Simulation summary

| crystal | case | theory | remark | result |
|---|---|---|---|---|
| zinc-blende GeSi | interstitial tantalum, under the most favourable growth conditions for the dopant, Δμ_Ta = -1.38 eV relative to the elemental phase | r2SCAN with HSE06 band edges | a lower state may be missing; not checked against measurements | formation energy in the +2 charge state with the Fermi level at the valence band maximum 4.17 eV; formation energy in the +1 charge state with the Fermi level at the valence band maximum 4.35 eV; formation energy in the 0 charge state with the Fermi level at the valence band maximum 4.85 eV; formation energy in the -1 charge state with the Fermi level at the valence band maximum 5.79 eV; defect formation energy E^f for a mid-gap Fermi level 4.85 eV |
| rutile TiO2 with 1 Be for Ti and 2 Ta for Ti in 16 formula units | lowest arrangement found, stress-free, space group Cm | GGA-PBEsol | not checked against measurements; the rutile cell is partly reconstructed; the rutile cell can't hold a distortion that may lower it | minimum Γ-point optical phonon wavenumber (48-atom cell, without LO/TO splitting) 60 cm⁻¹; frequency of the hardest optical Γ mode in the 48-atom cell with no LO-TO correction 894 cm⁻¹ |
| hydroxylated (0001) surface of α-Al2O3 with a bridging OH density of 15.3 nm⁻² | surface O atom (bonded to Al, and to Mo of the adsorbate; 0.6 Å above the adsorbate-free surface's top heavy atom) beside the adsorbed product of the step O-MoF5* + H2O → O-MoF4(OH)* + HF (earlier: MoF6 binds at O-H and loses F as HF), adsorbed at a surface density of 0.73 × 10¹⁴ per cm² | HSE06 ΔSCF on r2SCAN+rVV10 geometries | its lab check passed, but had no case like this; the product may have lower forms; less sure, as electrons probably drifted into a level that the hole pulls down | O 1s XPS binding energy referred to the vacuum level of the surface before adsorption and calibrated to a single measured peak 536.18 eV; O 1s chemical shift referenced to the substrate's own O 1s line 2.02 eV |
| wurtzite GaN alloyed with Dy at 4.17% of the cation sites | zero pressure, one Ga46Dy2N48 SQS, single-domain state | DFT-LDA | the same calculation in r2SCAN+rVV10 missed its lab check | piezoelectric strain coefficient d33 3.5 pm/V; piezoelectric strain coefficient d31 -1.8 pm/V; piezoelectric strain coefficient d15 -3.7 pm/V; film piezoelectric modulus d33,f under substrate clamping, along c 2.44 pm/V |
| dissociative electron capture by gaseous SiH2I2 to give SiH2I⁻ and atomic iodine | - | PBE0-D3(BJ)//ωB97X-D3(BJ) | not checked against measurements | 0 K thermochemical limit for the reaction 0.97 eV |
| pristine Ir(111) | C atom (in C6H14NSi; bonded to 3 H and C; one of 4 alike) of reacted SiH3(NiPr2) (split into C6H14NSi (on Ir) and 3 × H (on Ir)), adsorbed at a surface density of 0.98 × 10¹⁴ per cm² | r2SCAN ΔSCF on r2SCAN+rVV10 geometries | not checked against measurements; other products may be lower | initial-state component of the C 1s binding-energy shift with respect to C bonded to 3 H and another C in the free SiH3(NiPr2) molecule (vacuum-referenced by adding the adsorbate-free surface's work function) 1.29 eV |
| elementary step WOF4* + Al* → WOF3* + AlF* on W(110) | - | harmonic transition-state theory on RPBE//rev-vdW-DF2 | the path may rise further; only an estimate, as no saddle converged | log10 of the site-normalized forward rate constant in s⁻¹ at unit coverages, 200 °C 10.5; log10 of the site-normalized forward rate constant in s⁻¹ at unit coverages, 300 °C 10.9; log10 of the site-normalized forward rate constant in s⁻¹ at unit coverages, 400 °C 11.2; log10 of the reverse rate constant in s⁻¹ at 300 °C, per site at unit coverages -6.0 |
| silicon-I | gold substitutional, q = +1, defect density 1×10²⁰ cm⁻³, without phonon-carrier scattering | PBEsol (partly with r2SCAN force constants) + T-matrix and Boltzmann transport | the same calculation in r2SCAN missed its lab check on dopants that give free carriers; rough, as its electronic state depends on the k-points; the force constants are rough; sensitive to a small gap between the defect's levels | mean defect-induced phonon scattering rate at 1 THz 410 ns⁻¹; mean defect-induced phonon scattering rate at 1.5 THz 120 ns⁻¹; mean defect-induced phonon scattering rate at 2 THz 420 ns⁻¹; mean defect-induced phonon scattering rate at 3 THz 140 ns⁻¹; mean defect-induced phonon scattering rate at 4 THz 130 ns⁻¹; mean defect-induced phonon scattering rate at 6 THz 120 ns⁻¹ |
| amorphous HfO2 with 6.7 F per nm² | etch step *HfF5 + *O + HF(g) + HF(g) → *HfF5-F + *O-H + HF(g) (HF splitting its H-F bond over HfF5 and O, with a second HF as the proton's relay), at a site where one Hf atom starts bonded to F at 1.89, F at 2.06, F at 2.09, F at 2.15, F at 2.16, O at 1.96 Å, 1.19 nm² cell | r2SCAN+rVV10 | not checked against measurements; one patch of a glass that a learned potential made; one site of one small amorphous model; the surface is metastable, as it has a lower form | co-adsorption energy of both molecules before reaction (negative if bound) -1.53 eV; reaction energy at infinite separation of both reactants and products -0.58 eV; reaction energy ΔE = E(separated products) − E(separated reactants), best site found -0.89 eV; ΔE_rxn (separated reactants → adsorbed products, before desorption) -1.52 eV |
| single gas-phase pair of neutral Cu and Ba atoms | lowest-energy state found, with respect to the isolated atoms | scalar-relativistic ωB97M-V | not checked against measurements | interaction energy at a separation of 2.2 Å 0.144 eV; interaction energy at a separation of 2.4 Å -0.712 eV |
| am-Ga2O3 | O atom (bonded to 3 Ga; 2.56 Å from the defect) at an O vacancy (charge 0; the missing O was bonded to 3 Ga; nearest metals Ga at 1.5 Å, Ga at 1.7 Å, Ga at 2.0 Å, Ga at 2.8 Å and Ga at 3.1 Å) | r2SCAN meta-GGA | not checked against measurements; a learned potential made the glass; with the core hole its sign may differ | initial-state ΔBE(O 1s) vs. the O mean in the defect-free film 0.28 eV; initial-state ΔBE(O 1s) vs. the same atom without the defect 0.19 eV |
| a 2-atom Ir cluster on Cu(100) | unreacted with the surface | GGA-PBEsol | the same calculation in r2SCAN+rVV10 missed its lab check | energy of the heaped or upright form less the flat-lying form 2.61 eV |
| the gas-phase reaction Ta(NtBu)(OEt)3 → Ta(NtBu)(OEt)2 + OEt | - | a collision-limit estimate on PBE0-D3(BJ) | not checked against measurements | log₁₀ of the upper-bound high-pressure-limit rate coefficient in s⁻¹ at 200 °C -28.8; log₁₀ of the upper-bound high-pressure-limit rate coefficient in s⁻¹ at 300 °C -20.0; log₁₀ of the upper-bound high-pressure-limit rate coefficient in s⁻¹ at 400 °C -13.8 |
| gaseous Ir(C5Me5)(CO)⁺ | doublet, cation of: carbonyl(pentamethylcyclopentadienyl)iridium | ωB97X-D3(BJ) | - | Hirshfeld atomic charge of Ir 0.28 e; Hirshfeld charge on the pentamethylcyclopentadienyl ligand 0.63 e; Hirshfeld fragment charge of CO 0.08 e; Hirshfeld ρ_s(Ir) 0.54; Hirshfeld spin population on the pentamethylcyclopentadienyl ligand 0.32; Hirshfeld spin population on the carbonyl ligand 0.14 |
| vacuum-separated Hf0.5Zr0.5O2 (110) slab containing 8 cation planes and constructed from the non-centrosymmetric orthorhombic structure (space group Pca2_1) | bare slab strained biaxially to -1.5%, with c as the polar axis and Hf planes alternating with Zr planes | r2SCAN+rVV10 | not checked against measurements; the k-mesh can miss a band edge | ionization energy averaged over both surfaces 5.67 eV; electron affinity averaged over both surfaces 1.75 eV; calculated band-gap energy (counting any surface states) 3.92 eV |
| tetragonal (P42/nmc) ZrO2 co-doped with Y on 6.25% and Si on 3.12% of the cation sites, with compensating vacancies on 1.56% of the O sites | fully relaxed, single Zr29Y2SiO63 SQS | r2SCAN+rVV10 | - | mean Born dynamical charge of Y 3.99 e; mean Born dynamical charge of Zr 5.40 e; mean Born dynamical charge of Si 3.35 e; mean Born dynamical charge of O -2.67 e |